Calculated properties

formula, symmetry, system, theory, median energy of the optical transitions [eV], energy relative to the unstrained cell [meV/atom], shear stress [GPa]
MgCdAgInS₄, "Cm, no. 8", "+1.8% shear, axes [001] and [010]", DFT-PBEsol, 5.161, 0.382, 0.289